Compound, Case, Method, Remark, Result
"CF3COOH on unpassivated, bare Rh(111)", "coverage 1.01 per nm², intact", r2SCAN+rVV10, this method missed its lab check, "E_slab+ads − E_slab − E_ads,free -1.11 eV"
SiPh(OMe)3 adsorbed on amorphous SiO2 with 4.1 F per nm², "coverage 0.69 per nm², intact", r2SCAN+rVV10, "not checked against measurements; one small patch, and a learned potential made the glass; the surface is metastable, as it has a lower form", "E_slab+ads − E_slab − E_ads,free -0.89 eV"
"HfF4/TiN(100), clean surface", "coverage 0.86 per nm², intact", rev-vdW-DF2, the same calculation in r2SCAN+rVV10 missed its lab check, "E_slab+ads − E_slab − E_ads,free -2.48 eV"
"HCN* on CN-precovered Ir(111), 6.8 CN nm⁻²", 1.03 nm² cell, rev-vdW-DF2, this method missed its lab check on clean surfaces; the search may have missed a lower arrangement of the layer, chemisorption or physisorption energy (negative if bound) -1.41 eV; change in E_ads with respect to the pristine surface (positive = less strongly bound) 0.00 eV
"HfCl4 adsorbed on fluorinated α-Al2O3(0001), with 15.3 bridging F per nm²", "coverage 0.73 per nm², intact", ωB97M-V//r2SCAN+rVV10, not checked against measurements, "E_slab+ads − E_slab − E_ads,free -0.39 eV"
"Si(OEt)4 adsorbed on hydroxylated hexagonal La2O3(0001), with 10.0 OH per nm²", "coverage 0.83 per nm², intact", rev-vdW-DF2//r2SCAN+rVV10, "not checked against measurements; one of several forms of this termination; the surface is metastable, as it has a lower form", "E_slab+ads − E_slab − E_ads,free -1.32 eV"
"NMe3 adsorbed on hydroxylated monoclinic HfO2(-111), with 2.3 terminal OH and 2.3 bridging OH per nm²", "coverage 0.76 per nm², intact", HSE06-D3//r2SCAN+rVV10, not checked against measurements, "E_slab+ads − E_slab − E_ads,free -1.43 eV"
"HF on fluorinated wurtzite ZnO(10-10), surface F density 11.9 × 10¹⁴ cm⁻²", "coverage 0.75 per nm², intact", RPBE-D3//r2SCAN+rVV10, "not checked against measurements; the surface is metastable, as it has a lower form; at best metastable, as a reacted form is lower in r2SCAN+rVV10", "E_slab+ads − E_slab − E_ads,free -0.33 eV"